Calculated properties

CsSiF5 in Imm2 | HSE06 | calculated Eg (direct) 8.50 eV | D_calc 2.35 g/cm3
LiLa(CN₂)₂ in C2/c | HSE06 | calculated Eg (direct) 3.99 eV